{"compound": "In2SiTe", "space_group": "I-42d", "system": "(211) surface", "method": "r²SCAN+rVV10", "γ_surf [J m⁻²]": 0.67}
{"compound": "Ba3Nb8HO13", "space_group": "Cmmm, No. 65", "method": "DFT-r2SCAN", "specific surface energy of the easiest face in its most favourable termination [J m⁻²]": 0.61, "electron work function for the energetically most favorable surface orientation and termination [eV]": 1.01}
{"compound": "Y5Ru3", "space_group": "P4/mmm", "method": "DFT-r2SCAN", "ΔHf [eV atom⁻¹]": -0.32}
{"compound": "(001)-oriented CsLaTh2O6 surface", "space_group": "C2/m, No. 12", "method": "DD-RSH-CAM, as a correction to r²SCAN", "ionization energy (IE) calculated with the DD-RSH-CAM hybrid functional [eV]": 3.25, "electron affinity (EA) from the DD-RSH-CAM hybrid functional [eV]": -2.13}
{"compound": "ScBS3", "space_group": "Pnma, No. 62", "method": "DFT-r2SCAN", "volume [Å³ per atom]": 19.1}
{"compound": "K6Li4Ba5Mg5H30", "space_group": "P1, No. 1", "method": "DD-RSH-CAM with spin-orbit coupling", "computed lowest direct band-to-band transition energy minus band gap in DD-RSH-CAM [eV]": 0.12}
{"compound": "diopside (calcium magnesium disilicate)", "method": "r²SCAN+rVV10", "crystallographic density Dx [g/cm^3]": 3.31, "energy above the lowest-energy combination of other phases [meV atom⁻¹]": -19, "cohesive energy Ec [eV atom⁻¹]": 6.32, "experiment": "density 3.31 g/cm³ (diopside, single crystal, 298 K)"}
{"compound": "La3ThNi4", "space_group": "P3m1, No. 156", "method": "DFT-r2SCAN", "incompressibility [GPa]": 38}
{"compound": "PaB2C", "space_group": "I41/amd, No. 141", "method": "DFT-r2SCAN", "magnetization M [μB/atom]": 0.00}
{"compound": "MoSe2 (molybdenum(IV) selenide)", "space_group": "R3m, No. 160", "system": "neutral V_Se defect", "method": "HSE06+D3", "net magnetic moment of the vacancy supercell relative to the pristine supercell [μB]": 0.00}
{"compound": "Ca2Y6Th2Sc2C15", "space_group": "P2/m, No. 10", "method": "DFT-PBEsol", "magnetization M [μB/atom]": 0.00}
{"compound": "La3RuSbSiO2Cl", "space_group": "P4/nmm, No. 129", "method": "r²SCAN+rVV10", "ΔHf [eV atom⁻¹]": -2.44}
{"compound": "MgHfO3", "space_group": "Pnma", "method": "DFT-r2SCAN", "crystallographic density Dx [g/cm^3]": 7.39, "energy above the lowest-energy combination of other phases [meV atom⁻¹]": 108, "cohesive energy Ec [eV atom⁻¹]": 6.68}
{"compound": "Sr8HfIr4Ta3O24", "space_group": "P-1, No. 2", "system": "neutral V_O defect, in the oxygen-rich limit", "method": "DFT-r2SCAN", "formation energy [eV]": 4.33}
{"compound": "(101)-oriented SrCaPd surface", "space_group": "Pnma, No. 62", "method": "DFT-r2SCAN", "γ_surf [J m⁻²]": 0.53}
{"compound": "(100)-oriented Cu11Au7Si2 surface", "space_group": "C2/m, No. 12", "method": "DFT-r2SCAN", "vacuum work function [eV]": 4.89}
{"compound": "Ca2Pd3Ag14", "space_group": "R-3m", "method": "DFT-r2SCAN", "computed energy gap [eV]": 0.00}
{"compound": "FeScSi2O7", "space_group": "C2", "method": "r²SCAN+U", "largest atom-resolved magnetic moment [μB]": 4.06, "spontaneous magnetization [T]": 0.00, "energetic preference for ferromagnetism over the lowest-lying alternative ordering [meV per magnetic atom]": -7}
{"compound": "Zn2Sn5P8", "space_group": "P-42m, No. 111", "method": "DFT-r2SCAN", "ΔHf [eV atom⁻¹]": -0.13}
{"compound": "NaCo2ThN2", "space_group": "P42/nnm, No. 134", "method": "DFT-r2SCAN", "crystallographic density Dx [g/cm^3]": 7.44, "cohesive energy Ec [eV atom⁻¹]": 4.89, "density of states at the Fermi energy [per eV per atom]": 0.341}
{"compound": "In2N", "space_group": "P-3m1", "method": "r²SCAN+rVV10", "magnetization M [μB/atom]": 0.00}
{"compound": "Sc8As3Se4", "space_group": "C2/m", "method": "DFT-r2SCAN", "magnetization M [μB/atom]": 0.00}
{"compound": "Cu6Al19Se32", "space_group": "P-42m, No. 111", "method": "DFT-r2SCAN", "shear modulus G [GPa]": 26, "tensile modulus [GPa]": 66}
{"compound": "Pt7AuSb16", "space_group": "R-3", "method": "r²SCAN+rVV10", "incompressibility [GPa]": 117}
{"compound": "SrCa2SnTe4", "space_group": "R-3m, No. 166", "method": "r²SCAN+rVV10", "incompressibility [GPa]": 41}
{"compound": "Hf2Ga2N", "space_group": "P63/mmc", "system": "(10-10) surface", "method": "DFT-r2SCAN", "molecular H2 adsorption energy (DFT, r2SCAN) [eV]": -0.21}
{"compound": "PbWTe3", "space_group": "P-1, No. 2", "method": "r²SCAN+rVV10", "crystallographic density Dx [g/cm^3]": 8.71, "cohesive energy Ec [eV atom⁻¹]": 4.03, "density of states at the Fermi energy [per eV per atom]": 0.111}
{"compound": "CuMg(SO4)F", "space_group": "P-1, No. 2", "method": "DFT-r2SCAN", "crystallographic density Dx [g/cm^3]": 3.59, "energy above the lowest-energy combination of other phases [meV atom⁻¹]": 83, "cohesive energy Ec [eV atom⁻¹]": 4.50}
{"compound": "MgFeRh2", "space_group": "Fm-3m, No. 225", "method": "DFT-r2SCAN", "volume [Å³ per atom]": 13.9}
{"compound": "SrCa3Hf4O12", "space_group": "R3c, No. 161", "method": "DFT-r2SCAN", "magnetization M [μB/atom]": 0.00}
{"compound": "NbN", "space_group": "P-62m", "system": "(10-11) surface", "method": "DFT-r2SCAN", "γ_surf [J m⁻²]": 2.42}
{"compound": "Nd(IO3)3 (neodymium(III) iodate)", "space_group": "P21/c, No. 14", "method": "DFT-r2SCAN", "shear modulus G [GPa]": 25, "tensile modulus [GPa]": 61}